Computed values

formula & symmetry & case & theory & remark & result \\
\hline
amorphous SiO$_2$ with one OH group per six Si atoms (Si$_{36}$O$_{75}$H$_6$ model) & - & reaction Si-OH + HBr → Si-Br + H2O of one molecule with one Si-OH bond, at one 1.61 Å bond picked as typical, with the attacked Si bonded to 4 O, and the leaving O to 1 H and 1 Si at an angle of 121° to the bond & r2SCAN on r2SCAN+rVV10 geometries & the same calculation in r2SCAN+rVV10 missed its lab check on reaction energies; the glass is a bond-switching model; includes a lasting rearrangement of the glass & reaction energy ΔE (from the isolated molecule and bare glass, byproduct released as gas, negative if favorable) 0.82 eV \\
clean AlN(0001)-(2×2) surface with Al adatoms & - & reaction SiH2Cl2(g) → SiH2Cl* + Cl* (dissociative adsorption; SiH2Cl goes to the Al rest atom and Cl to the Al adatom) at an adatom and the nearest rest atom (bare Al and bare Al), 1.00 nm² cell & r2SCAN+rVV10 & not checked against measurements & ΔE from the isolated reactants to the product at the lowest-energy site found -2.54 eV \\
dimerized (100) surface of Si$_{0.5}$Ge$_{0.5}$ with (2×1) periodicity and one hydrogen atom adsorbed on each dimer atom & - & F atom (in F3S; bonded to S; F-S 1.59 Å) of reacted SF4 (split into F3S (on Ge) and F (on Si)), coverage 0.82 per nm² & HSE06 ΔSCF on r2SCAN+rVV10 geometries & not checked against measurements; one random arrangement of the alloy; other products may be lower; less sure, as electrons probably drifted into a level that the hole pulls down & F 1s core-level shift vs. the mean of the 4 F atoms bonded to S in gas-phase SF$_4$ -2.90 eV \\
an α-In2Se3-type monolayer of Al2SSe2 (S-Al-Se-Al-Se from the bottom) & - & relaxed from a polar start, fourfold metal below and sixfold above & r2SCAN+rVV10 & another form is lower than the polar one & lattice constant a 3.679 angstrom \\
the reaction CH3OH* → CH3O* + H* on Ru(0001) precovered with 1.3 cod per nm² & - & 1.59 nm² cell, cod: 1,5-cyclooctadiene & optB88-vdW//rev-vdW-DF2 & the same calculation in rev-vdW-DF2 missed its lab check on clean surfaces' barriers & intrinsic activation energy of the surface step, from the adsorbed reactant 0.65 eV; reverse activation barrier from the separately adsorbed products 1.32 eV \\
gaseous Ga(NH2) & - & name: amidogallium & G0W0@ωB97X-D3(BJ)//ωB97X-D3(BJ) & not checked against measurements & vertical ionization energy from occupied level 2 (counted from the HOMO, degenerate levels as one) 9.4 eV; vertical ionization energy from occupied level 3 (counted from the HOMO, degenerate levels as one) 14.5 eV; vertical ionization energy from occupied level 4 (counted from the HOMO, degenerate levels as one) 15.9 eV; vertical ionization energy from occupied level 5 (counted from the HOMO, degenerate levels as one) 25.1 eV; vertical ionization energy from occupied level 6 (counted from the HOMO, degenerate levels as one) 25.8 eV; vertical ionization energy from occupied level 7 (counted from the HOMO, degenerate levels as one) 26.2 eV \\
F-43m BP with [Se_P] = 2.7×10²¹ cm⁻³ (6.25% of P sites) & - & periodic array of neutral dopants, at the undoped r2SCAN lattice, no spin-orbit coupling & LAK on r2SCAN geometries & not checked against measurements & E$_F$ relative to the CB edge 0.441 eV \\
gaseous Ir(iPr-amd)(CO)2 & - & name: dicarbonyl(N,N'-diisopropylacetamidinato)iridium & G0W0@ωB97X-D3(BJ)//ωB97X-D3(BJ) & not checked against measurements & vertical ionization energy from occupied level 19 (counted from the HOMO, degenerate levels as one) 15.4 eV; vertical ionization energy from occupied level 20 (counted from the HOMO, degenerate levels as one) 15.6 eV; vertical ionization energy from occupied level 21 (counted from the HOMO, degenerate levels as one) 15.6 eV; vertical ionization energy from occupied level 22 (counted from the HOMO, degenerate levels as one) 15.8 eV; vertical ionization energy from occupied level 23 (counted from the HOMO, degenerate levels as one) 15.9 eV; vertical ionization energy from occupied level 24 (counted from the HOMO, degenerate levels as one) 16.6 eV \\
hydroxylated monoclinic HfO$_2$(001) surface bearing 7.6 bridging OH per nm² & - & reaction O-AlMe(OiPr)* + H2O → O-Al(OH)(OiPr)* + CH4 (co-reactant's ligand exchange; following O-H* + AlMe2(OiPr) → O-AlMe(OiPr)* + CH4; the grafted Al is bonded to two O and one OH of the surface), 1.06 nm² cell & rev-vdW-DF2//r2SCAN+rVV10 & r2SCAN+rVV10 missed its lab check on barriers; the barrier may be largely the molecule's release from another site & activation energy E$_a$ measured from the adsorbed state 1.11 eV; TS energy relative to isolated reactants 0.12 eV; E$_a$,rev (from adsorbed products) 1.88 eV \\
germanium nitride & P6$_3$/m & β-Si3N4-type structure, in tension along [2-1-10], other stresses relaxed & DFT-r2SCAN & - & relative change in volume ΔV/V$_0$ under 15% tensile strain 6.2 %; relative change in volume ΔV/V$_0$ under 17.5% tensile strain 7.3 %; relative change in volume ΔV/V$_0$ under 18.8% tensile strain 7.7 %; relative change in volume ΔV/V$_0$ under 19.4% tensile strain 7.7 % \\
α-cristobalite SiO$_2$(101) surface with 4.9 single silanol groups per nm² & - & band of the rock of CH2 bonded to two C (the highest in wavenumber of 5 such; one mode per cell) at the reacting site after the step O-H* + Ir(EtCp)(cod) → O-Ir(cod)* + EtCpH (cod = 1,5-cyclooctadiene), 1.6 nm² cell & rev-vdW-DF2 & not checked against measurements; the product may have lower forms & IR intensity per cell with the field normal to the surface 1.3 km/mol \\
zinc-blende GaAs & F-43m & Be on Ga's site next to O on As's site, charge -1, spin 1/2, about Cs symmetry, nucleus: As with 4 Ga at 2.46 Å, 6.21 Å from the atom with the most spin, mean of 2 alike & DFT-HSE06 & this charge is never the stable one; the isotropic part lacks core polarization; in a test radical the isotropic part was over 25% off the all-electron value & ⁷⁵As A-tensor principal value closest to zero 52.0 MHz; ⁷⁵As hyperfine principal component A$_2$ (ordered by magnitude) 53.3 MHz; ⁷⁵As A-tensor principal value A$_3$ (ordered by increasing magnitude) 68.5 MHz \\